Crystal & Space group & System & Functional & Remark & Surface energy γ [J/m^2] \\
\hline
Au3In2Bi2 & C2/m & (001) surface, 17.2 Å film & SG4 & doubtful: it includes the strain energy of another functional's geometry & 0.34 \\
Cu2NiMn & I-4m2 & (100) surface plane, 7.2 Å thick & HSE06 & doubtful: it includes the strain energy of another functional's geometry & 1.53 \\
AlZn3Ag3 & P6_3/m & (0001) surface plane, 8.9 Å thick & PET-OMat-S (machine-learned potential) & - & 0.65 \\
TaRhSi & Pnma & (100) surface, 9.5 Å film & GGA-PBEsol & - & 3.30 \\
GaPdO2 & R-3m & (11-20) surface plane, 7.3 Å thick & GGA-PBEsol & - & 1.34 \\
Fe4Pt4Ni & I4/mmm & (100) surface, 16.1 Å film & r²SCAN & - & 2.28 \\
Au3PdHf2 & P4mm & (110) surface plane, 9.9 Å thick & r²SCAN & - & 1.48 \\
TlRuTeO6 & P312 & (11-20) surface plane, 7.9 Å thick & r²SCAN & doubtful: it includes the strain energy of another functional's geometry & 0.59 \\
Ir2Fe & P-3m1 & (11-20) surface plane, 4.0 Å thick & r²SCAN & - & 2.84 \\
PtSi2 & Pnnm & (001) surface, 12.5 Å film & TM & doubtful: it includes the strain energy of another functional's geometry & 1.68 \\
Ba4SbBiO & I4mm & (100) surface plane, 7.8 Å thick & GGA-PBEsol & - & 0.63 \\
SnMgSr & Pnma & (001) surface plane, 8.7 Å thick & PBEsol+D3(BJ) & doubtful: it includes the strain energy of another functional's geometry & 1.11 \\
NiCo3SiGe & Pmn2_1 & (100) surface plane, 7.4 Å thick & r²SCAN & doubtful & 1.98 \\
Al4GaAs2Sb3 & I-4m2 & (100) surface plane, 4.2 Å thick & r2SCAN+SOC & doubtful: it includes the strain energy of another functional's geometry & 0.55 \\
ordered YTe0.5Se0.5 & P6_3/mmc & (11-20) surface plane, 6.1 Å thick & HSE06 & doubtful: it includes the strain energy of another functional's geometry & 0.86 \\
Ag8Pt & I4/mmm & (001) surface plane, 8.0 Å thick & r²SCAN & - & 1.13 \\
Al5Ga2N7 & C2/m & (100) surface plane, 9.1 Å thick & SCAN+rVV10 & doubtful: it includes the strain energy of another functional's geometry & 1.84 \\
CaMgPd & Pnma & (100) surface, 14.5 Å film & PET-OMAD-S (machine-learned potential) & - & 0.99 \\
Al2Co3W & P4/mmm & (101) surface plane, 10.5 Å thick & optB88-vdW & doubtful: it includes the strain energy of another functional's geometry & 2.96 \\
LaBS3 & P21/m & (100) surface, 15.1 Å film & GGA-PBEsol & - & 0.26 \\
CuRbCl3 & I4/mmm & (100) surface plane, 13.6 Å thick & MACE-MPA-0 (machine-learned potential) & - & 0.08 \\
PbAg2Br4 & C2/m & (010) surface plane, 11.2 Å thick & vdW-DF2 & doubtful: it includes the strain energy of another functional's geometry & 0.25 \\
PdRb2Se2 & Immm & (100) surface plane, 5.7 Å thick & MACE-MPA-0 (machine-learned potential) & - & 0.51 \\
In2Sc6N & Fm-3m & (111) surface plane, 15.4 Å thick & r²SCAN & - & 1.28 \\